- Li5Ba (#191): DFT (r2SCAN) cell volume per atom 29.9 A^3/atom
- AlIn2SbAs2 (#119): DFT (r2SCAN) hole conductivity effective mass (directional harmonic mean) 0.094 mₑ
- ZnBeSeTe (#160): PBEsol on HSE06 bands+SOC 300 K ab-plane hole mobility μh 315.6 cm²/Vs, μh (∥ c, 300 K) 93.90 cm²/Vs, μp (∥ stress, 300 K) 93.90 cm²/Vs, average hole mobility perpendicular to the stress at 300 K 315.6 cm²/Vs
- TiZrMo2N4 (#99): SevenNet-l3i5 (machine-learned potential) (remark: without LO-TO splitting) maximum zone-center phonon frequency (no LO-TO splitting) 671 1/cm
- In2Au (#225), under uniaxial strain of +0.5% in the [001] direction: DFT (r2SCAN) intrinsic resistivity at 300 K 7.9 μΩ·cm; vs lab value: unstrained In2Au (Fm-3m): resistivity 6.3 μΩ cm (273 K)
- AlTi2B (#194): DFT (r2SCAN) (remark: without LO-TO splitting) maximum zone-center phonon frequency (no LO-TO splitting) 620 1/cm
- zinc-blende Si0.5Ge0.5, ε_biax = -0.5% in the (001) plane: WC effective mass of electrons 0.26 mₑ
- rock-salt AgCl: PBE+D4 calculated band gap 0.88 eV; vs lab value: band gap 3.25 eV (rock salt, indirect)
- ScAgSe2 (P-3m1), +1.5% biaxial strain in the (0001) plane: DFT (PBEsol) calculated minimum direct band gap 1.028 eV
- CuCaSe2 (#123): SevenNet-l3i5 (machine-learned potential) cell volume per atom 23.2 A^3/atom
- ordered Ga0.5Al0.5P (#115): DFT (LDA) (remark: doubtful) effective mass of electrons 0.38 mₑ
- ordered Al0.25In0.75 (#221): DFT (PBEsol) mean density of states in a window of roughly ±0.4 eV centred on EF 0.467 states/eV per atom, G_Hill 5.92 GPa, Young's modulus E in the Hill approximation 17.08 GPa, highest Γ-point phonon frequency of the simulation cell 147.2 1/cm, VRH Poisson's ratio 0.442, polycrystalline longitudinal sound velocity 2.942 km/s